DFT results

α-cristobalite SiO2(101) with 4.9 single silanols per nm², surface O atom (bonded to 2 Si, and to Zr of the adsorbate; 1.3 Å below the adsorbate-free surface's top heavy atom) beside intact adsorbed ZrBr4, coverage 0.61 per nm² | r²SCAN+rVV10 | shortest O–Si bond: 1.64 Å | d$_{max}$(O–Si): 1.66 Å | distance from surface O to the bonded Zr atom of the adsorbate: 2.59 Å